DFT results

[DD-r²SCAN] alpha-quartz silicon dioxide [P3_221, No. 154], Os_{Si}, spin magnetic moments of 3 and 2 μB in charge states -1 and -2, respectively, metastable in charge state -1 (remark: such values missed their lab check): photon energy of vertical emission on electron capture at charge -1, if radiative = 0.29 eV, E_abs for electron photoemission to the conduction band from q = -2 (vertical) = 4.80 eV, vertical luminescence energy for valence-band hole capture, initial defect charge -2 = 5.78 eV, Franck-Condon photoionization energy for hole release from charge -1 = 10.29 eV
[DD-r²SCAN] monoclinic HfO2 [P21/c], interstitial C, net spin 0 μB at charge 0 and 1 μB at charge -1, in a metastable form at charge 0 (remark: a lower electronic state was found; one charge is never the lowest (negative U); such values missed their lab check): photon energy of vertical emission on electron capture at charge 0, if radiative = 0.94 eV, E_abs for electron photoemission to the conduction band from q = -1 (vertical) = 4.01 eV
[r²SCAN] diamond cubic Si [Fd-3m], Au on Si's site next to interstitial H, net spin 1 μB at charge -1 and 0 μB at charge -2 (remark: one charge would lose its carrier to a band; such energies were too low in their lab check): vertical luminescence energy for valence-band hole capture, initial defect charge -2 = 0.73 eV
[HISS] wurtzite gallium(III) nitride, Rh_{i}, μ_tot(q = +2) = 1 μB, μ_tot(q = +1) = 2 μB (remark: such values missed their lab check): photon energy of vertical emission on electron capture at charge +2, if radiative = 1.38 eV, E_abs for electron photoemission to the conduction band from q = +1 (vertical) = 3.23 eV, vertical luminescence energy for valence-band hole capture, initial defect charge +1 = 0.83 eV, Franck-Condon photoionization energy for hole release from charge +2 = 2.67 eV
[HSE06] beta-silicon nitride, Cd_{Si}, μ_tot(q = 0) = 2 μB, μ_tot(q = -1) = 1 μB (remark: the spin is unsure; such energies were too low in their lab check): photon energy of vertical emission on electron capture at charge 0, if radiative = 4.34 eV, Franck-Condon photoionization energy for hole release from charge 0 = 1.43 eV